Computed values

Formula & Space group & System & Method & Remark & net magnetic moment μ [μB per atom] \\
\hline
FeCo3 (11-20) surface & R-3m & 6.2 Å thick layer & HISS & - & 2.25 \\
ScCr2Te4 & C2/m & - & r²SCAN & - & 1.00 \\
CrNiP (001) surface & Pnma & 10.0 Å thick layer & HSE & not the ground state & 1.03 \\
TaMnNi3Rh3 & Amm2 & - & AM05 & - & 0.54 \\
Rb2Co2NiS4 (110) surface & Fmmm & 7.3 Å thick layer & r²SCAN+rVV10 & - & 0.39 \\
GdIr2Si2 & I4/mmm & (100) surface, 4.0 Å film & r²SCAN & not the ground state & 1.50 \\
FeRh4Si2 & R-3m & (0001) surface, 6.6 Å film & HSE & - & 0.82 \\
MoWVSnS8 & Cm & - & r²SCAN+D3(BJ) & - & 0.10 \\
LaYMo2O8 & I-4m2 & - & AM05 & - & 0.16 \\
NbCo2 & P63/mmc & - & HSE & - & 1.44 \\
Np2Ni2In (100) surface & P4/mbm & 10.5 Å thick layer & HSEsol & not the ground state & 1.63 \\
Ta2WMn (110) surface & Fm-3m & 8.8 Å thick layer & HSE & - & 0.35 \\